{"formula": "ordered Ge0.5Sn0.5S", "sg": "C2/m, no. 12", "xc": "DFT-LDA", "ΔHf [eV atom⁻¹]": -0.40}
{"formula": "Mo6GaSb", "sg": "Pm-3", "xc": "r²SCAN", "V/N [Å³ per atom]": 15.8}
{"formula": "Ca4MgS5", "sg": "Immm", "xc": "r²SCAN", "calculated bandgap [eV]": 2.92}
{"formula": "CsKPdCl4", "sg": "Pmmm", "case": "+1.5% biaxial strain in the (001) plane", "xc": "r²SCAN", "maximum distance from Pd to its first-shell neighbors [angstrom]": 2.323, "ε⊥ (normal to the (001) plane) [%]": -0.877}
{"formula": "BeZn3SeS3", "sg": "Pmm2", "xc": "PET-MAD-S 1.6+D3(BJ) (machine-learned potential)", "V/N [Å³ per atom]": 18.6}
{"formula": "Mg2AuN", "sg": "R3m, no. 160", "xc": "GGA-PBEsol", "compression modulus [GPa]": 97}
{"formula": "ordered InAs0.8Sb0.2", "sg": "R3m, no. 160", "case": "at a pressure of 1.5 GPa", "xc": "GGA-PBEsol", "V/N [Å³ per atom]": 28.7}
{"formula": "Mn2As (dimanganese arsenide)", "sg": "P4/nmm, no. 129", "xc": "DFT-LDA", "magnetic moment per atom [μB/atom]": 1.91}
{"formula": "TiCo2Al", "sg": "Fm-3m", "case": "on the lattice of TiAg2Al", "xc": "r²SCAN", "remark": "doubtful", "average distance from each atom to its closest neighbor [angstrom]": 2.773, "mean distance d_avg of the 8 nearest atoms from the Co site [angstrom]": 2.773}
{"formula": "CdHgO2", "sg": "R-3m", "xc": "GGA-PBEsol", "G_VRH [GPa]": 12.48, "Young's modulus E in the Hill approximation [GPa]": 35.78, "second-order elastic constant C11 [GPa]": 98.81, "second-order elastic constant C12 [GPa]": 56.39, "second-order elastic constant C13 [GPa]": 82.63}
{"formula": "ordered Si0.875Ge0.125", "sg": "I-42m, no. 121", "xc": "r²SCAN", "G_VRH [GPa]": 67.96, "Young's modulus E in the Hill approximation [GPa]": 164.4, "second-order elastic constant C11 [GPa]": 164.0, "second-order elastic constant C12 [GPa]": 59.75, "second-order elastic constant C13 [GPa]": 59.66}
{"formula": "ordered CsMg0.5Cd0.5As0.25P0.75", "sg": "Fmm2, no. 42", "xc": "HSE", "calculated bandgap [eV]": 1.46}